Computed values

MgAu2SiS4 in I-42m | HSE06 | theoretical band-gap energy: 1.66 eV